DFT results

| compound | space group | system | functional | remark | result | measured |
|---|---|---|---|---|---|---|
| Ca2CuO6Ta | P21/c | - | r2SCAN+U | - | maximum local magnetic moment 1.02 μB; spontaneous magnetization 0.00 T; energy advantage of parallel spin alignment over the best alternative arrangement -40 meV per magnetic atom | - |
| Ca3Mg2N2O2 | R-3m | - | GW (G0W0 from r2SCAN) | - | calculated Eg 4.55 eV | - |
| O12Sr4Ta3Ti | P4/mcc | - | r2SCAN meta-GGA | - | maximum local magnetic moment 0.58 μB; spontaneous magnetization 0.00 T; abs((N_↑ − N_↓)/(N_↑ + N_↓)) at EF 0.00 %; energy advantage of parallel spin alignment over the best alternative arrangement -33 meV per magnetic atom | - |
| titanium(IV) sulfide | Cmce | - | HSE06 hybrid DFT | - | calculated Eg 0.45 eV | TiS2 (C6 (CdI2 type), P-3m1): optical gap 0.7 eV (298 K, near-stoichiometric, slightly Ti-rich) |
| Cl5CsHg2 | P21/m | (100) face | r2SCAN+rVV10 | - | surface energy γ 0.22 J/m2 | - |
| Al3BiIn2Sb4 | R3m | (0001) face | r2SCAN+rVV10 | may be polar | surface energy γ 0.64 J/m2 | - |
| S4SeZn5 | I-4 | - | r2SCAN meta-GGA | - | E_form -0.95 eV atom⁻¹ | - |
| cubic dicalcium germanide | - | - | r2SCAN meta-GGA | - | calculated density 2.75 g/cc; E_hull (compound itself excluded from the hull) -75 meV per atom; cohesive energy per atom 3.41 eV atom⁻¹ | - |
| Cu3Au-type Ir3Ta | - | spin-orbit: if heavy | Ziman's formula (on r2SCAN's electron-phonon coupling, with PBEsol's spin-orbit correction) | - | r2SCAN phonon-limited temperature coefficient of resistivity α at 300 K with any correction for spin-orbit coupling 0.363 % per K | - |
| Ag3Mn | Pm-3m | - | r2SCAN meta-GGA | - | calculated density 9.19 g/cc; E_hull (compound itself excluded from the hull) 69 meV per atom; cohesive energy per atom 2.90 eV atom⁻¹; total DOS at the Fermi energy 0.39 per eV per atom | - |
| Al2N4SnZn | P-42m | - | r2SCAN meta-GGA | - | r2SCAN-calculated ε_inf 5.31 | - |
| MgZn3Sb4 | P21 | temperature: 900, bands: hse06, carriers: holes, doping: 19 | AMSET without the carriers' screening of phonons (r2SCAN's bands fitted to HSE06's, with spin-orbit coupling) | - | AMSET-calculated hole mobility μh at 900 K 77 cm²/Vs; AMSET hole mobility along the second-best axis at 900 K 54 cm²/Vs; relative contribution of polar optical phonons to hole scattering in the pure crystal at 900 K 95 %; polar optical phonon scattering rate of holes in the pure crystal at 900 K 55.6 per ps; μh (p = 10¹⁹ cm⁻³, 900 K, AMSET) 70 cm²/Vs; p-type conductivity at p = 10¹⁹ cm⁻³ and 900 K (AMSET) 114 S/cm | - |
| InAlSe3 | Cmc21 | - | DD-r2SCANH with spin-orbit coupling | - | energy by which the lowest direct gap exceeds the band gap with the DD-r2SCANH functional 0.11 eV | - |
| Ba4HgSi | P21/m | - | r2SCAN meta-GGA | - | calculated density 5.28 g/cc; E_hull (compound itself excluded from the hull) 37 meV per atom; cohesive energy per atom 2.62 eV atom⁻¹; total DOS at the Fermi energy 0.62 per eV per atom | - |
| GePa2Si5 | P4/mmm | - | r2SCAN meta-GGA | - | K0 122 GPa | - |
| BeGa2GeN4 | Pc | - | HSE06 hybrid DFT | - | calculated minimum direct band gap 4.12 eV | - |
| GeSi2Sn | I-42d | - | r2SCAN meta-GGA | - | r2SCAN-calculated ε_inf 14.19 | - |
| N2WZn | P63mc | temperature: 300 | Boltzmann equation in r2SCAN | without scattering by electrons | average lattice thermal conductivity at 300 K from the Boltzmann transport equation with r2SCAN 25.45 W/(m K); smallest principal value of the lattice thermal conductivity tensor at 300 K calculated with the r²SCAN functional 12.1 W/(m K); r2SCAN anisotropy ratio (max/min) of the lattice thermal conductivity κL at 300 K 2.7 | - |
| zirconium(II) chloride | P63/mmc | temperature: 300 | r2SCAN+rVV10 | - | κph ∥ c (300 K, BTE, r2SCAN) 1.30 W/(m K); isotope effect P = κ_pure/κ_nat − 1 on the lattice thermal conductivity at 300 K in vdW-corrected r2SCAN 9.9 % | - |
| TiZr | P-6m2 | - | r2SCAN meta-GGA | - | cell volume per atom 20.5 Å³ per atom | - |
| O4SiV2 | Fd-3m | - | Boltzmann equation in r2SCAN+U | - | off-diagonal share of the phonon thermal conductivity at 300 K in an r2SCAN+U BTE calculation 1.46 %; mean relative phonon linewidth at 300 K (BTE, r2SCAN+U) 0.64 % | - |
| Ba2BiIrO6 | C2/m | - | r2SCAN meta-GGA | the magnetic order is undecided | maximum local magnetic moment 0.84 μB; spontaneous magnetization 0.00 T | - |
| As4CuGaGeSi | I-4 | - | r2SCAN meta-GGA | - | cell volume per atom 21.6 Å³ per atom | - |
| BaO8Sc2Si2 | R-3 | - | r2SCAN meta-GGA | - | cell volume per atom 13.3 Å³ per atom | - |
| Mn2O3 | R-3 | - | r2SCAN+U | - | K0 177 GPa | Mn2O3 (phase not stated): bulk modulus 169.1 GPa |
| Gd2ReMnB4 | P21/m | - | r2SCAN meta-GGA | - | maximum local magnetic moment 7.06 μB; spontaneous magnetization 1.27 T; abs((N_↑ − N_↓)/(N_↑ + N_↓)) at EF 7 %; energy advantage of parallel spin alignment over the best alternative arrangement -52 meV per magnetic atom | - |
| MgN3Nb2 | P63/mcm | - | r2SCAN meta-GGA | - | calculated density 6.77 g/cc; E_hull (compound itself excluded from the hull) -92 meV per atom; cohesive energy per atom 6.20 eV atom⁻¹; total DOS at the Fermi energy 0.01 per eV per atom | - |
| OsMo2Te4 | P-1 | - | r2SCAN+rVV10 | - | K0 48 GPa | - |
| HfN4Ti5 | C2/m | - | r2SCAN meta-GGA | - | middle principal plasma frequency normalised by the highest 0.88; flat-surface absorptance averaged over the solar spectrum 43 %; light transmittance τv of a layer of thickness 200 nm under daylight illumination 0.00 %; plasmonic quality factor −ε1/ε2 at 555 nm 0.16; R(555 nm) 54 %; polarization contrast in reflectance at 555 nm 9 points | - |
| RuSe2Si2 | P21/c | - | DD-r2SCANH with spin-orbit coupling | - | energy by which the lowest direct gap exceeds the band gap with the DD-r2SCANH functional 0.15 eV | - |
| Al6Ca6Ga6Hf6La6O48SbSc | P1 | (100) face | r2SCAN meta-GGA | may be polar | surface energy γ 1.38 J/m2 | - |
| Nb3W | Pmma | (312) surface | r2SCAN meta-GGA | - | surface energy γ 2.82 J/m2 | - |